Computed values

SCAN+rVV10 predicts that yttrium scandium silver sulfide (Y2ScAg3S6) in P31m has a hole mass (harmonic mean over directions) of 0.855 m_e and an energy of mixing from YAgS2 and ScAgS2 in the P3m1 structure of 7.333 meV/atom.
r²SCAN gives BiAs3Se6 in P2_1/m a hole mass (harmonic mean over directions) of 0.524 m_e.
PBEsol predicts that Rb2SnI6 in P21/c (remark: doubtful) has a hole mass (harmonic mean over directions) of 2.129 m_e.
WC gives Sr2Te3Se3 in Cm a hole mass (harmonic mean over directions) of 0.260 m_e and a median energy of the optical transitions of 2.427 eV.
HSE06+D3 predicts that a free-standing 2D crystal of As2OS2 in P1 (thickness 1 layer) (remark: doubtful) has a hole mass (harmonic mean over directions) of 2.470 m_e.
LDA predicts that titanium chloride (TiCl2) in R3m (remark: doubtful) has a hole mass (harmonic mean over directions) of 0.894 m_e.
r²SCAN predicts that Zr2TiPd3GeSi2 in Imm2 has a hole mass (harmonic mean over directions) of 0.621 m_e, a median energy of the optical transitions of 2.955 eV and an energy of mixing from Ti3Pd3GeSi2 and Zr3Pd3GeSi2 in the Imm2 structure of 9.012 meV/atom.
r²SCAN gives Zn3SnSi2O9 in C2 (remark: doubtful) a hole mass (harmonic mean over directions) of 1.987 m_e.